Calculated properties

Compound; Space group; Case; Theory; Remark; Isotropic ⁷³Ge hyperfine coupling a [MHz]; Axial ⁷³Ge hyperfine coupling b (A∥ = a + 2b) [MHz]
diamond-cubic germanium; Fd-3m; Co at an interstitial site, at the measured lattice, charge +1, spin 1, about Td symmetry, nucleus: Ge with 4 Ge at 2.45 to 2.49 Å and 1 Co at 2.85 Å, 2.85 Å from the atom with the most spin, mean of 6 alike; DFT-HSE06; the isotropic part lacks core polarization; -4.92; 0.11